DFT results

Calculations on the reaction O-H* + AlMe2Cl → O-AlMeCl* + CH4 (first ligand exchange) on amorphous Ta2O5 with 4.7 OH per nm² (1.27 nm² cell) with HSE06-D3(BJ)//r2SCAN+rVV10 (remark: not checked against measurements; includes a rearrangement after desorption; one patch of a glass that a learned potential made) yield an energy needed to release the adsorbed product into the gas phase of -0.72 eV.

Calculations on the etch step (*O)3Si(CF3) + HF(g) + H2O(g) → (*O)2SiF(CF3) + *OH + H2O(g) (HF breaking the Si-O back bond, with H2O as the proton's relay) on α-cristobalite SiO₂(101) at a single-silanol coverage of 4.9 groups/nm² (1.63 nm² cell) with r2SCAN+rVV10 (remark: not checked against measurements; a better way to the gas may need less; the product is barely a minimum) yield an energy required to desorb the volatile reaction product of 0.69 eV.

With ωB97M-V//r2SCAN+rVV10, we obtain for the reaction SiH4(g) + Cl* → H* + SiH3Cl(g) (exchange with a surface group; the two bonds swap partners) at a surface Si atom on Cl-terminated Si(001)-(2×1) (2.36 nm² cell) (remark: not checked against measurements; includes a rearrangement after desorption) an energy needed to release the adsorbed product into the gas phase of 0.07 eV.

Calculations on the reaction O-H* + HfCp(NMe2)3 → O-Hf(C5H5)(NMe2)2* + HNMe2 (first ligand exchange) on hydroxylated m-HfO₂(1̄11) with 2.3 terminal and 2.3 bridging OH groups per nm² (1.31 nm² cell) with rev-vdW-DF2//r2SCAN+rVV10 (remark: not checked against measurements; includes a rearrangement after desorption; other bonds change too) yield an energy needed to release the adsorbed product into the gas phase of -0.32 eV.

With HSE06-D3(BJ)//r2SCAN+rVV10, we obtain for the reaction H* + H* → H2(g) (recombinative desorption) at neighbouring atoms of two dimers in one row (Si-H and Si-H) on otherwise clean Si0.5Ge0.5(001)-2×1, strained to the lattice of Si (−2.0%) (2.36 nm² cell) (remark: not checked against measurements; includes a rearrangement after desorption; its electronic state is in doubt; one random arrangement of the alloy) an energy needed to release the adsorbed product into the gas phase of -0.09 eV.

With RPBE//r2SCAN+rVV10, we obtain for the etch step *MoF2 + *F → MoF3(g) (the Mo is an adatom, and takes F from the terrace) on Mo(110) with its terrace covered by 0.9 F per nm² (1.12 nm² cell) (remark: not checked against measurements; a structure isn't fully relaxed; its electronic state is in doubt; the open-shell product is less sure) an energy of the desorbed gaseous product relative to its adsorbed state of 2.53 eV.

Calculations on the reaction NH3(g) + CH3* → NH2* + CH4(g) (exchange with a surface group; the molecule's H atom bonds to the surface group's C atom, and the rest of the molecule stays on the surface) at a surface Ga atom on otherwise H-passivated GaN(0001) slab in which one Al replaces the nearest like top-layer atom not bonded to the reactive site (H on three top atoms in four, a neighbouring Ga bears H, 1.05 nm² cell) with ωB97M-V//r2SCAN+rVV10 (remark: not checked against measurements; includes a rearrangement after desorption) yield an energy needed to release the adsorbed product into the gas phase of -0.09 eV.

Calculations on the etch step *OH + *OH → *O + H2O(g) (H2O forming from OH and a neighbouring OH; once the site has reacted with 2 HCl) on bare (101̄0) face of hexagonal wurtzite ZnO (1.34 nm² cell) with HSE06-D3(BJ)//r2SCAN+rVV10 (remark: not checked against measurements; a better way to the gas may need less) yield an energy of the desorbed gaseous product relative to its adsorbed state of 1.23 eV.

Calculations on the reaction N-H* + Ta(NMe2)5 → N-Ta(NMe2)4* + HNMe2 (first ligand exchange) on β-Si₃N₄(0001) surface with 6.0 NH₂/nm² and 6.0 NH/nm² (1.50 nm² cell) with rev-vdW-DF2//r2SCAN+rVV10 (remark: not checked against measurements; includes a rearrangement after desorption) yield an energy needed to release the adsorbed product into the gas phase of -0.68 eV.

Calculations on the etch step *OH + *OH → *O + H2O(g) (H2O forming from OH and a neighbouring OH; once the site has reacted with 2 HBr) on bare monoclinic ZrO2(-111) (1.33 nm² cell) with HSE06-D3(BJ)//r2SCAN+rVV10 (remark: not checked against measurements; a better way to the gas may need less) yield an energy of the desorbed gaseous product relative to its adsorbed state of 1.69 eV.

With r2SCAN+rVV10, we obtain for the etch step *AlF2 + *O + HF(g) + H2O(g) → *AlF2-F + *O-H + H2O(g) (HF splitting its H-F bond over AlF2 and O, with H2O as the proton's relay) on a-Al₂O₃ surface at a coverage of 7.2 F nm⁻² (at a site with one Al that starts bonded to F at 1.65, F at 1.72, O at 1.79 and O at 1.82 Å, 1.11 nm² cell) (remark: not checked against measurements; a better way to the gas may need less; one patch of a glass that a learned potential made; one site of one small amorphous model; other bonds change too; the surface is metastable, as it has a lower form) an energy required to desorb the volatile reaction product of 1.16 eV.

With rev-vdW-DF2//r2SCAN+rVV10, we obtain for the etch step *RuO + *F → RuOF(g) (the Ru is an adatom, and takes F from the terrace) on Ru(0001) with its terrace covered by 1.0 F per nm² (1.01 nm² cell) (remark: not checked against measurements; a structure isn't fully relaxed; its electronic state is in doubt; the open-shell product is less sure) an energy of the desorbed gaseous product relative to its adsorbed state of 4.99 eV and a desorption energy of the gaseous product from its lowest adsorbed form found of 5.22 eV.

With ωB97M-V//r2SCAN+rVV10, we obtain for the etch step *Sr + *OH + HF(g) → *Sr-F + H2O(g) (HF turning OH into H2O, with its F going to Sr) on hydroxylated tetragonal SrTiO3(001), SrO-ended, with 3.3 OH that bridge two Sr and 3.3 lattice OH per nm² (1.21 nm² cell) (remark: not checked against measurements; a better way to the gas may need less; the surface is metastable, as it has a lower form) an energy of the desorbed gaseous product relative to its adsorbed state of 1.30 eV.

Calculations on the reaction O-H* + O-BCl2* → (O)2BCl* + HCl (later ligand exchange; following O-H* + BCl3 → O-BCl2* + HCl; the grafted B is bonded to one O and one OH of the surface) on amorphous InGaZnO₄ with 6.9 OH groups per square nanometer (1.16 nm² cell) with HSE06-D3(BJ)//r2SCAN+rVV10 (remark: not checked against measurements; one patch of a glass that a learned potential made) yield an energy needed to release the adsorbed product into the gas phase of 0.49 eV.

With r2SCAN+rVV10, we obtain for the etch step *Ti + *NH2 + HCl(g) → *Ti-Cl + NH3(g) (HCl turning NH2 into NH3; once the site has reacted with 2 HCl) on bare (100) facet of TiN (1.16 nm² cell) (remark: not checked against measurements; a better way to the gas may need less) an energy of the desorbed gaseous product relative to its adsorbed state of 1.47 eV.

With rev-vdW-DF2//r2SCAN+rVV10, we obtain for the etch step (*C)3Si(OH) + H2O(g) + H2O(g) → (*C)2Si(OH)2 + *CH + H2O(g) (H2O breaking the Si-C back bond, with a second H2O as the proton's relay) on OH/4H-SiC(0001) (1 OH per surface Si site) (0.98 nm² cell) (remark: not checked against measurements; a better way to the gas may need less; on the hexagonally stacked one of this polytype's two terraces) an energy required to desorb the volatile reaction product of 0.50 eV.

With RPBE//r2SCAN+rVV10, we obtain for the etch step *NbOF2 + *F → NbOF3(g) (the Nb is an adatom, and takes F from the terrace) on Nb(110) with its terrace covered by 0.8 F per nm² (1.23 nm² cell) (remark: not checked against measurements) an energy of the desorbed gaseous product relative to its adsorbed state of 1.23 eV and a desorption energy of the gaseous product from its lowest adsorbed form found of 1.65 eV.

Calculations on the reaction NH3(g) + CH3* → NH2* + CH4(g) (exchange with a surface group; the molecule's H atom bonds to the surface group's C atom, and the rest of the molecule stays on the surface) at a surface Ga atom on otherwise H-passivated GaN(0001) slab in which one Sc replaces the nearest like top-layer atom not bonded to the reactive site (H on three top atoms in four, a neighbouring Ga bears H, 1.05 nm² cell) with RPBE//r2SCAN+rVV10 (remark: not checked against measurements; includes a rearrangement after desorption; the surface rearranged as it relaxed) yield an energy needed to release the adsorbed product into the gas phase of -0.67 eV.

Calculations on the etch step *GaCl + *N + HF(g) + HF(g) → *GaCl-F + *N-H + HF(g) (HF splitting its H-F bond over GaCl and N, with a second HF as the proton's relay) on GaN(0001), with three Cl for every four top Ga atoms (at a site where one N atom starts bonded to Ga at 1.93, Ga at 1.94, Ga at 1.95, Ga at 1.98 Å, 1.05 nm² cell) with RPBE//r2SCAN+rVV10 (remark: not checked against measurements; a better way to the gas may need less; other bonds change too; the polar slab has an unscreened field; the product isn't quite the equation's) yield an energy of the desorbed gaseous product relative to its adsorbed state of -0.39 eV.

With rev-vdW-DF2//r2SCAN+rVV10, we obtain for the reaction H* + H* → H2(g) (recombinative desorption; both atoms leave one Ge atom) with both atoms from the first of two neighbouring top atoms that aren't dimerised (GeH-H and GeH-H) on hydrogen-covered germanium (001)-2×1 surface with its in-plane lattice parameter changed by +1.5% (2.64 nm² cell) (remark: not checked against measurements; includes a rearrangement after desorption) an energy needed to release the adsorbed product into the gas phase of -0.12 eV.

Calculations on the etch step *NiCl + *Cl → NiCl2(g) (the Ni is an adatom, and takes Cl from the terrace) on NiAl(110) at a terrace Cl density of 6.5 per nm² (0.92 nm² cell) with rev-vdW-DF2//r2SCAN+rVV10 (remark: not checked against measurements; a structure isn't fully relaxed; the open-shell product is less sure) yield an energy of the desorbed gaseous product relative to its adsorbed state of 2.96 eV and a desorption energy of the gaseous product from its lowest adsorbed form found of 3.10 eV.